Computed values

Compound  Case  Theory  Remark  Result
amorphous InGaZnO4 (cooled at 270 K/ps)  Ga atom (bonded to 5 O at 1.84 to 2.15 Å) (the lower in coupling of 2 such), defect-free, quenched sample 3  HSE06 on r2SCAN geometries  such values missed their lab check; a learned potential made the glass  quadrupole coupling C_Q of ⁷¹Ga -17.0 MHz
a-Ga$_2$O$_3$  Ga atom (bonded to 4 O; 3.73 Å from the defect) at interstitial H (charge +1; as a hydroxyl; nearest metals Ga at 2.4 Å, Ga at 2.5 Å, Ga at 2.6 Å, Ga at 2.7 Å and Ga at 3.2 Å)  HSE06 on r2SCAN geometries  such values missed their lab check; a learned potential made the glass  quadrupole coupling C_Q of ⁷¹Ga -16.4 MHz
amorphous multicomponent oxide with In, Ga and Zn cations in a mole ratio of 1:3:2  Ga atom (neighbours O at 1.84, 1.85 and 1.88 Å; H at 1.54 Å; nearest metal Ga at 3.02 Å; 1.54 Å from the defect) at interstitial H (charge -1; as H on metal; nearest metals Ga at 1.5 Å, Zn at 2.5 Å, In at 2.5 Å, Ga at 3.0 Å and Zn at 3.4 Å)  HSE06 on r2SCAN geometries  such values missed their lab check; a learned potential made the glass; usually not the lowest form at this charge  quadrupole coupling C_Q of ⁷¹Ga -23.6 MHz; field-gradient asymmetry η 0.53
amorphous Ga-Zn-O with Ga:Zn = 5:1  Ga atom (neighbours O at 1.85, 1.88, 1.89, 1.93 and 2.26 Å; nearest metal Ga at 3.08 Å; 3.48 Å from the defect) at interstitial H (charge +1; as a hydroxyl; nearest metals Ga at 2.3 Å, Ga at 2.4 Å, Zn at 2.4 Å, Ga at 2.7 Å and Ga at 2.8 Å)  HSE06 on r2SCAN geometries  such values missed their lab check; a learned potential made the glass; the sign means little, as η is near 1  quadrupole coupling C_Q of ⁷¹Ga -10.3 MHz; field-gradient asymmetry η 0.98
amorphous multicomponent oxide with In, Ga and Zn cations in a mole ratio of 2:2:1  Ga atom (bonded to 4 O; 3.45 Å from the defect) at interstitial H (charge -1; as H on metal; nearest metals Zn at 1.6 Å, In at 2.0 Å, In at 3.3 Å, Ga at 3.4 Å and In at 3.6 Å)  r²SCAN  such values missed their lab check; a learned potential made the glass; usually not the lowest form at this charge; includes a lasting rearrangement of the glass; the sign means little, as η is near 1  quadrupole coupling C_Q of ⁷¹Ga -17.6 MHz; field-gradient asymmetry η 0.92
amorphous multicomponent oxide with In, Ga and Zn cations in a mole ratio of 1:3:6  Ga atom (bonded to 4 O; 3.64 Å from the defect) at an O vacancy holding two H (charge 0; as two H on metals; the missing O was bonded to 1 Ga and 3 Zn; nearest metals Zn at 2.0 Å, Zn at 2.1 Å, Ga at 2.6 Å, Zn at 2.8 Å and Zn at 3.3 Å)  LAK on r2SCAN geometries  such values missed their lab check; a learned potential made the glass  quadrupole coupling C_Q of ⁷¹Ga -23.4 MHz
amorphous multicomponent oxide with In, Ga and Zn cations in a mole ratio of 5:1:3  Ga atom (bonded to 4 O at 1.81 to 1.92 Å), quenched, defect-free, sample ID 3  r2SCAN with semicore states  such values missed their lab check; a learned potential made the glass  quadrupole coupling C_Q of ⁷¹Ga 18.3 MHz
amorphous multicomponent oxide with In, Ga and Zn cations in a mole ratio of 1:1:2  Ga atom (bonded to 4 O; 3.55 Å from the defect) at an O vacancy holding one H (charge +1; as H on metal; the missing O was bonded to 1 In, 1 Ga and 2 Zn; nearest metals In at 2.0 Å, Zn at 2.3 Å, Zn at 2.4 Å, Ga at 2.7 Å and Zn at 3.5 Å)  HSE06 on r2SCAN geometries  such values missed their lab check; a learned potential made the glass; includes a lasting rearrangement of the glass  quadrupole coupling C_Q of ⁷¹Ga 12.5 MHz
amorphous multicomponent oxide with In, Ga and Zn cations in a mole ratio of 2:1:1  Ga atom (bonded to 4 O; 3.98 Å from the defect) at an O vacancy (charge +2; the missing O was bonded to 1 In and 2 Ga; nearest metals In at 2.0 Å, Ga at 2.6 Å, Ga at 2.7 Å, Zn at 3.1 Å and Zn at 3.3 Å)  HSE06 on r2SCAN geometries  such values missed their lab check; a learned potential made the glass  quadrupole coupling C_Q of ⁷¹Ga -26.1 MHz
amorphous multicomponent oxide with In, Ga and Zn cations in a mole ratio of 10:1:1  Ga atom (bonded to 4 O at 1.81 to 1.87 Å), quenched, defect-free, sample ID 4  r²SCAN  such values missed their lab check; a learned potential made the glass  quadrupole coupling C_Q of ⁷¹Ga 8.1 MHz; field-gradient asymmetry η 0.68
amorphous In-Ga-Zn oxide (In:Ga:Zn = 3:2:1)  Ga atom (bonded to 4 O at 1.84 to 1.89 Å), defect-free, quenched sample 1  HSE06 on r2SCAN geometries  such values missed their lab check; a learned potential made the glass  quadrupole coupling C_Q of ⁷¹Ga 20.4 MHz
amorphous Ga-Zn-O with Ga:Zn = 1:1  Ga atom (bonded to 4 O; 3.08 Å from the defect) at interstitial H (charge +1; as a hydroxyl; nearest metals Ga at 2.4 Å, Ga at 2.6 Å, Zn at 2.6 Å, Zn at 2.6 Å and Zn at 2.6 Å)  HSE06 on r2SCAN geometries  such values missed their lab check; a learned potential made the glass; includes a lasting rearrangement of the glass  quadrupole coupling C_Q of ⁷¹Ga 10.4 MHz
amorphous multicomponent oxide with In, Ga and Zn cations in a mole ratio of 2:1:3  Ga atom (bonded to 5 O; 2.45 Å from the defect) at interstitial H (charge -1; as a hydroxyl; nearest metals Ga at 2.4 Å, Zn at 2.5 Å, Zn at 2.5 Å, In at 2.5 Å and Zn at 2.6 Å)  LAK on r2SCAN geometries  such values missed their lab check; a learned potential made the glass; it may ionize in a larger cell; metals trap two of the electrons, and in HSE06 such forms are almost never as stable as charge +1; includes a lasting rearrangement of the glass  quadrupole coupling C_Q of ⁷¹Ga -24.8 MHz
amorphous multicomponent oxide with In, Ga and Zn cations in a mole ratio of 2:3:1  Ga atom (bonded to 6 O at 1.90 to 2.12 Å), quenched, defect-free, sample ID 2  r²SCAN  such values missed their lab check; a learned potential made the glass  quadrupole coupling C_Q of ⁷¹Ga 10.3 MHz; field-gradient asymmetry η 0.78
amorphous In-Ga-O with In:Ga = 2:1  Ga atom (bonded to 4 O; 3.05 Å from the defect) at an O vacancy holding one H (charge +1; as H on metal; the missing O was bonded to 1 In and 2 Ga; nearest metals Ga at 2.1 Å, Ga at 2.5 Å, In at 3.1 Å, Ga at 3.2 Å and Ga at 3.6 Å)  HSE06 on r2SCAN geometries  such values missed their lab check; a learned potential made the glass  quadrupole coupling C_Q of ⁷¹Ga -7.6 MHz
amorphous In-Ga oxide (In:Ga = 1:1)  Ga atom (bonded to 5 O; 3.32 Å from the defect) at an O vacancy (charge 0; the missing O was bonded to 3 In and 1 Ga; nearest metals Ga at 1.8 Å, In at 1.8 Å, In at 2.2 Å, In at 2.5 Å and Ga at 3.3 Å)  r²SCAN  such values missed their lab check; a learned potential made the glass  quadrupole coupling C_Q of ⁷¹Ga -19.2 MHz; field-gradient asymmetry η 0.31
amorphous multicomponent oxide with In, Ga and Zn cations in a mole ratio of 1:1:4  Ga atom (bonded to 4 O; 3.10 Å from the defect) at interstitial H (charge +1; as a hydroxyl; nearest metals Zn at 2.5 Å, Zn at 2.5 Å, In at 2.6 Å, Zn at 2.7 Å and In at 2.7 Å)  LAK on r2SCAN geometries  such values missed their lab check; a learned potential made the glass; includes a lasting rearrangement of the glass  quadrupole coupling C_Q of ⁷¹Ga 9.7 MHz
amorphous multicomponent oxide with In, Ga and Zn cations in a mole ratio of 2:1:2  Ga atom (bonded to 5 O at 1.83 to 2.20 Å), quenched, defect-free, sample ID 2  HSE06 on r2SCAN geometries  such values missed their lab check; a learned potential made the glass  quadrupole coupling C_Q of ⁷¹Ga -32.4 MHz
amorphous In-Ga oxide (In:Ga = 3:1)  Ga atom (bonded to 4 O; 2.04 Å from the defect) at an O vacancy (charge +2; the missing O was bonded to 1 In and 2 Ga; nearest metals Ga at 2.0 Å, Ga at 2.1 Å, In at 2.2 Å, Ga at 3.2 Å and In at 3.2 Å)  LAK on r2SCAN geometries  such values missed their lab check; a learned potential made the glass  quadrupole coupling C_Q of ⁷¹Ga 30.3 MHz
amorphous multicomponent oxide with In, Ga and Zn cations in a mole ratio of 1:4:1  Ga atom (bonded to 5 O at 1.86 to 2.16 Å), quenched, defect-free, sample ID 2  r2SCAN with semicore states  such values missed their lab check; a learned potential made the glass  quadrupole coupling C_Q of ⁷¹Ga 12.4 MHz
amorphous In-Ga-O with In:Ga = 1:2  Ga atom (bonded to 4 O; 3.02 Å from the defect) at an O vacancy holding one H (charge -1; as H on metal; the missing O was bonded to 2 In and 1 Ga; nearest metals Ga at 1.5 Å, In at 2.0 Å, In at 2.4 Å, Ga at 3.0 Å and Ga at 3.4 Å)  LAK on r2SCAN geometries  such values missed their lab check; a learned potential made the glass; metals trap two of the electrons, and in HSE06 such forms are almost never as stable as charge +1  quadrupole coupling C_Q of ⁷¹Ga -14.3 MHz
amorphous multicomponent oxide with In, Ga and Zn cations in a mole ratio of 1:2:1  Ga atom (bonded to 5 O; 2.39 Å from the defect) at interstitial H (charge +1; as a hydroxyl; nearest metals Ga at 2.4 Å, Ga at 2.4 Å, Zn at 2.4 Å, Ga at 2.7 Å and Zn at 2.9 Å)  LAK on r2SCAN geometries  such values missed their lab check; a learned potential made the glass; the sign means little, as η is near 1  quadrupole coupling C_Q of ⁷¹Ga -5.0 MHz